{"formula": "Ba6Pb10Zr5O16S10", "sg": "I4/mmm", "xc": "r²SCAN", "calculated density [g/cc]": 6.87, "ΔE vs. competing phases [meV/atom]": 15, "cohesive energy [eV per atom]": 5.37}
{"formula": "RbNa2ScP2O8", "sg": "P-3m1, #164", "xc": "r²SCAN", "calculated density [g/cc]": 3.35, "ΔE vs. competing phases [meV/atom]": 12, "cohesive energy [eV per atom]": 5.34}